SiO2 (amorphous, free surface OH: 1.4 nm⁻²), etch step (*O)3Si(OH) + HF(g) + HF(g) → (*O)3SiF + HF(g) + H2O(g) (HF replacing OH, with a second HF as the proton's relay), Si site with initial Si-O bond lengths of 1.62, 1.63, 1.65 and 1.66 Å, cleavage of the 1.62 Å bond, 1.45 nm² surface cell / r2SCAN+rVV10 (remark: one patch of a glass that a learned potential made; one site of one small amorphous model; the surface is metastable, as it has a lower form) / newly formed Si–F bond distance in the product state: 1.58 angstrom
Si0.5Ge0.5(100)-(2×1), with one H on each dimer atom, etch step (*Ge)(*GeH)(*Si)SiH + HF(g) + HF(g) → (*Ge)(*GeH)(*Si)SiF + HF(g) + H2(g) (HF replacing H, with a second HF as the proton's relay), at a site where one Si atom starts bonded to H at 1.49, Si at 2.36, Ge at 2.40, Ge at 2.45 Å, 1.22 nm² cell / r2SCAN+rVV10 (remark: one random arrangement of the alloy) / d(Si–F) of the new bond in the product: 1.61 angstrom
H/Si(111) at a coverage of one H on every top-layer Si atom, etch step (*Si)3Si(NH2) + HF(g) → (*Si)2SiF(NH2) + *SiH (HF breaking the Si-Si back bond), periodic slab with a lateral area of 1.15 nm² / r2SCAN+rVV10 / newly formed Si–F bond distance in the product state: 1.62 angstrom / newly formed Si–H bond distance in the product state: 1.49 angstrom
amorphous Si3N4 with 4.3 F and 4.3 NH per nm², etch step (*N)2SiF2 + HF(g) + HF(g) → (*N)SiF3 + *NH + HF(g) (HF breaking the Si-N back bond, with a second HF as the proton's relay; once the site has reacted with 1 HF), at the Si that starts bonded to F at 1.58, F at 1.58, N at 1.72 and N at 1.74 Å, whose 1.72 Å bond breaks, 1.16 nm² cell / r2SCAN+rVV10 (remark: its edge-sharing tetrahedra may be unusually reactive; one patch of a glass that a learned potential made; one site of one small amorphous model; the surface is metastable, as it has a lower form) / newly formed Si–F bond distance in the product state: 1.57 angstrom / newly formed N–H bond distance in the product state: 1.01 angstrom
amorphous Si2N2O with 1.7 × 10¹⁴ NH2/cm², 3.4 × 10¹⁴ OH/cm² and 3.4 × 10¹⁴ NH/cm², etch step (*NH)2(*O)SiF + HF(g) → (*NH)2SiF2 + *OH (HF breaking the Si-O back bond), cleaving the 1.64 Å bond of the Si initially bound to F, O, N and N at 1.59, 1.64, 1.69 and 1.71 Å, respectively, 1.18 nm² slab cell / r2SCAN+rVV10 (remark: its edge-sharing tetrahedra may be unusually reactive; one patch of a glass that a learned potential made; one site of one small amorphous model; the surface is metastable, as it has a lower form) / newly formed Si–F bond distance in the product state: 1.59 angstrom / newly formed O–H bond distance in the product state: 0.97 angstrom
SiC (4H polytype, (0001) surface, one OH on every top Si), etch step (*C)3Si(OH) + HF(g) + H2O(g) → (*C)2SiF(OH) + *CH + H2O(g) (HF breaking the Si-C back bond, with H2O as the proton's relay), periodic slab with a lateral area of 0.98 nm² / r2SCAN+rVV10 (remark: on the hexagonally stacked one of this polytype's two terraces) / newly formed Si–F bond distance in the product state: 1.60 angstrom / newly formed C–H bond distance in the product state: 1.08 angstrom